{"compound": "PtNi2O6", "space_group": "P-31m", "method": "r2SCAN+rVV10", "density [g/cm³]": 7.29, "energy above competing phases [meV/atom]": 50, "cohesive energy [eV/atom]": 4.48}
{"compound": "TcBaSi", "space_group": "P4/nmm", "method": "optB86b-vdW", "density [g/cm³]": 6.00, "energy above competing phases [meV/atom]": 112, "states at Fermi level [per eV per atom]": 1.29}